Calculated properties

[DD-RSH-CAM with spin-orbit coupling] chalcopyrite BeGeAs₂: calculated band gap = 1.2 eV